When an O atom (bonded to 1 In, 2 Ga and 1 Zn; 3.96 Å from the defect) at interstitial H (charge +1; as a hydroxyl; nearest metals Zn at 2.5 Å, Zn at 2.5 Å, In at 2.7 Å, Ga at 3.0 Å and Ga at 3.0 Å) in amorphous InGaZnO4 (cooled at 270 K/ps) is calculated with r2SCAN (remark: not checked against measurements; a learned potential made the glass; without the cell's charged background, about 0.2 eV higher per unit of positive charge; with the core hole its sign may differ), the initial-state oxygen 1s core-electron binding energy minus its mean value in the film without defects is 0.13 eV and the initial-state ΔBE(O 1s) vs. the same atom without the defect is 0.04 eV.